compound	space group	case	method	remark	surface formation energy [J/m2]
Mg2ZrRh	P4mm	(110) surface, 9.2 Å film	HSE06	doubtful: it includes the strain energy of another functional's geometry	1.22